Calculated properties

r2SCAN+U gives Cs2V5O13 (I4mm) an average volume per atom of 18 Å3/atom.
HSEsol predicts that Ag<sub>16</sub>Al<sub>15</sub>BTe<sub>8</sub>Se<sub>24</sub> (P1) has a ΔE<sub>f</sub> of -0.6 eV atom⁻¹.